Computed values

When neutral Hf on the Cu site (Hf_Cu) (13-fold site) in Hf5Cu3 (#123) (supercell size: 32 atoms) is calculated with GGA-PBEsol, the density of states N(E) averaged over approximately E_F ± 0.4 eV is 0.798 states/eV per atom.
We ran r²SCAN on neutral Ti on the Nb site (Ti_Nb) in TiHf2NbC4 (#160) (supercell size: 32 atoms) and found that its density of states N(E) averaged over approximately E_F ± 0.4 eV is 0.199 states/eV per atom.